Computed values

AlCu5 in No. 12 | DFT-r2SCAN | real part of the dielectric constant at a wavelength of 633 nm -13 | imaginary permittivity ε″ at 633 nm 3.3
ScPd2Zn9 in R-3m | DFT-r2SCAN | real part of the dielectric constant at a wavelength of 633 nm -1.6 | imaginary permittivity ε″ at 633 nm 22
Sn4AgIr2 in No. 166 | DFT-r2SCAN | real part of the dielectric constant at a wavelength of 633 nm -1.7 | imaginary permittivity ε″ at 633 nm 12
SnNi6Co in No. 187 | DFT-r2SCAN | real part of the dielectric constant at a wavelength of 633 nm -12 | imaginary permittivity ε″ at 633 nm 23